Computed values

According to PBEsol, Heusler TiFe2Sn in Fm-3m (-1.5% biaxial strain in the (001) plane) has a calculated band gap Eg of 0.0 eV. At the PBE0 level, Ag2In2IClBr2 in P4mm shows a calculated band gap Eg of 2.8 eV. According to PBE, trigonal Ge2 Sn1 Te3 in P-3m1, #164 (+2% (0001) biaxial strain, out-of-plane dimension fixed) has a calculated band gap Eg of 0.3 eV. At the r2SCAN+D3(BJ) level, hexagonal hafnium chloride HfCl3 in P6_3/mcm, #193 shows a calculated band gap Eg of 0.0 eV.